DFT results

Fe2NiPt9 (space group P4/mmm) was studied in r²SCAN + spin-orbit coupling, where its m_orb(Fe) for M ∥ c equals 0.085 μB, its m_orb(Ni) for M ∥ c equals 0.053 μB, its orbital moment per Fe atom (M ∥ a) equals 0.075 μB and its orbital moment per Ni atom (M ∥ a) equals 0.021 μB.
Within r²SCAN + spin-orbit coupling, La2Fe2C3 (space group C2/m) is found to have an orbital magnetic moment of lanthanum with spins along [−0.10 0 1] of -0.004 μB, an orbital magnetic moment of iron with spins along [−0.10 0 1] of 0.023 μB, an orbital magnetic moment of lanthanum with spins along [1 0 0.71] of 0.003 μB and an orbital magnetic moment of iron with spins along [1 0 0.71] of 0.037 μB.
Al2Ir2NiFeTi2 (space group P-4m2, #115) was studied in r²SCAN + spin-orbit coupling, where its m_orb(Fe) for M ∥ c equals 0.023 μB, its m_orb(Ni) for M ∥ c equals 0.009 μB, its orbital moment per Fe atom (M ∥ a) equals 0.023 μB and its orbital moment per Ni atom (M ∥ a) equals 0.008 μB.
Within r²SCAN + spin-orbit coupling, CuNiCoTi (space group F-43m, #216) is found to have an orbital moment per Ni atom (M ∥ a) of 0.020 μB.
AgVLa2N (space group P4/mmm, #123) was studied in r²SCAN + spin-orbit coupling, where its m_orb(Ag) for M ∥ c equals -0.008 μB, its orbital moment per La atom (M ∥ a) equals -0.007 μB and its orbital moment per Ag atom (M ∥ a) equals -0.004 μB.
Within r²SCAN + spin-orbit coupling, AuCoSb2 (space group P-3m1, #164) is found to have a m_orb(Co) for M ∥ c of 0.028 μB and an orbital moment per Co atom (M ∥ a) of 0.041 μB.
Within r²SCAN + spin-orbit coupling, CoFeMg (space group Imma, #74) is found to have an orbital moment per Fe atom (M ∥ a) of 0.060 μB and a m_orb(Fe) for M ∥ c of 0.059 μB.
Within r²SCAN + spin-orbit coupling, Al4Ni5Fe (space group P4/mmm, #123) is found to have a m_orb(Fe) for M ∥ c of 0.047 μB and an orbital moment per Fe atom (M ∥ a) of 0.050 μB.
Within r²SCAN + spin-orbit coupling, ZrTi5Rh6 (space group Cmmm) is found to have an orbital moment per Zr atom (M ∥ a) of -0.005 μB.
B2 cobalt aluminide was studied in r²SCAN + spin-orbit coupling, where its orbital moment per Co atom (M ∥ a) equals 0.020 μB and its Co orbital magnetic moment (spin quantization axis along b) equals 0.027 μB.
Within r²SCAN + spin-orbit coupling, Co2Ni5Ir (space group Immm) is found to have an orbital moment per Co atom (M ∥ a) of 0.067 μB, an orbital moment per Ir atom (M ∥ a) of 0.074 μB and a m_orb(Ir) for M ∥ c of 0.109 μB.
Within r²SCAN + spin-orbit coupling, Ru2MnHf (space group P4/mmm, #123) is found to have a m_orb(Hf) for M ∥ c of -0.008 μB, a m_orb(Mn) for M ∥ c of 0.026 μB, a m_orb(Ru) for M ∥ c of 0.021 μB, an orbital moment per Mn atom (M ∥ a) of 0.029 μB and an orbital moment per Ru atom (M ∥ a) of 0.025 μB.